Calculated properties

## ZrB₂ (zirconium boride) (P6/mmm), one F atom captured by the Zr monovacancy, F next to 1 B, including the vacancy's formation, F taken from HF with release of H2, removed Zr referred to the pure element
r2SCAN+rVV10 on rescaled r2SCAN geometries results
remark: not checked against measurements
heat of solution without zero-point correction: 7.67 eV
solution energy with zero-point vibrational energy (ZPVE) evaluated at the r2SCAN level: 7.62 eV